formula, symmetry, method, result
LiZn8Be6AlS16, #1, r2SCAN+rVV10, ρ 3.37 g/cm³; energy relative to the most stable decomposition products 33 meV atom⁻¹; cohesive energy (E_coh) 3.96 eV per atom
Hf2Sn, #62, r2SCAN, E_f -0.36 eV per atom
Ba2ZnAuScO3, #129, r2SCAN, surface energy for the energetically favored orientation and termination 0.40 J m⁻²
(001) TiMoSb surface, #139, r2SCAN, work function Φ 4.08 eV